Formula  Space group  Functional  Mean Sn-site bond distance (CN = 6) [Å]
ordered Ge0.5Sn0.5O2  P2_1/c  PBE  2.076